Simulation summary

- pristine Si(100) in the p(2×2) buckled-dimer reconstruction after an uptake of 6.8 HF nm⁻², recoil ejection of H from the surface, H atom 1.88 Å below the topmost atom, with 1 H-Si bond to the surface, 3.729 eV recoil along the outward surface normal, 1.18 nm² cell, 0 K, single trajectory: r²SCAN molecular dynamics site-projected magnetic moment of the H (atomic spheres) at 2.13 fs 0.00 μ_B, site-projected magnetic moment of the H (atomic spheres) at 4.97 fs 0.00 μ_B, site-projected magnetic moment of the H (atomic spheres) at 9.29 fs 0.33 μ_B, site-projected magnetic moment of the H (atomic spheres) at 15.43 fs 0.37 μ_B, site-projected magnetic moment of the H (atomic spheres) at 23.41 fs 0.38 μ_B, site-projected magnetic moment of the H (atomic spheres) at 33.91 fs 0.38 μ_B